Simulation summary

Crystal & Symmetry & System & Theory & Remark & Result \\
\hline
Ca15O32Rh & I4/mmm & - & PBE0 & - & computed band gap 4.00 eV \\
C7Ti8 & P-1 & - & r2SCAN meta-GGA & - & shear modulus 181 GPa; Young's modulus 428 GPa \\
Ni3Ga2Al & P6/mmm & (0001) surface, no spin & r2SCAN meta-GGA & - & work function 4.40 eV \\
ordered Ga0.5Al1.5Te3 & P1 & (2-10) face & r2SCAN+rVV10 & may be polar & surface energy 0.50 J/m² \\